Computed values

compound	space group	case	theory	result
CeHf₇O₁₆	P4̄2m, No. 111	temperature: 300	Boltzmann equation in r²SCAN	mean phonon thermal conductivity at 300 K calculated with the r2SCAN functional 7.5 W/mK; κ_lat along the lowest-conductivity axis (T = 300 K, BTE, r²SCAN) 4.39 W/mK; max-to-min anisotropy ratio of the phonon thermal conductivity at 300 K from r²SCAN BTE calculations 2.06; mean relative phonon linewidth at 300 K (BTE, r2SCAN) 2.13 %
MgCdZn2Te4	Cm	carriers: both	HSE06 with spin-orbit coupling where it matters, averaged at 300 K, over all directions	HSE06 mean hole effective mass m_h* 0.52 mₑ
Hg₂GaCl₅	Cmme, No. 67	-	r²SCAN+rVV10	net magnetization 0.0 μB per atom
BaMgNi2O6	R-3	-	HSE06 hybrid DFT	calculated VBM–CBM gap 3.0 eV
TaNb₃N₄	P6̄m2, No. 187	double counting: following, kelvin: 600, wavelength: 365	r²SCAN+DMFT at 600 K with no U on the anions, paramagnetic, from the conductivity under 0.5 eV	plasma energy from the DMFT conductivity integrated up to 0.5 eV 1.57 eV
PbAl₆P₆Te₂S₂₄	P1, No. 1	-	r²SCAN+rVV10	average volume per atom 26 Å³/atom
MgIn₄N₅	I4̄, No. 82	(211) surface	r²SCAN+rVV10	surface energy γ 1.3 J m-2
Bi₄CoRh₃Te₄	R3, No. 146	temperature: 600, bands: hse06, carriers: holes, doping: 19	strained cells' levels (r²SCAN, without spin-orbit coupling)	deformation potential constant for holes 2.1 eV